First-principles data

At the PBE0-1/3 level, Ca2ScIn3O8 (Cm, No. 8) shows a theoretical band gap of 5.58 eV.